crystal & space group & system & functional & remark & result \\
\hline
CsCuS & Cmcm & - & MACE-MPA-0 (machine-learned potential) & - & B_0 15 GPa \\
InPd2Mn & Fm-3m & pressurized to 10 GPa & HSE06 & - & lowest zone-center optical phonon frequency (negative if imaginary) 132.8 1/cm \\
Bi4S5Te & C2/m & - & TM & - & atomic volume 29.4 Å³ per atom \\
RbCrF6 & R-3 & -1.2% biaxial strain in the (0001) plane & HSE06 & without LO-TO splitting & highest optical phonon frequency at Γ 684 1/cm \\
LuCuIn3 & I4mm & - & r2SCAN & - & product of resistivity and electron mean free path along the c direction 49.58 10⁻¹⁶ Ω m² \\
CaAs2S4 & R-3m & - & rev-vdW-DF2 & - & B_0 42 GPa \\
AgRbC2 & P4/mmm & - & r2SCAN & - & atomic volume 26.8 Å³ per atom \\
Cu4Sr3BaSb4 & C2/m & - & MS-B86bl & - & near-Fermi-level density of states (DOS, window half-width ≈ 0.4 eV) 0.204 states/eV per atom \\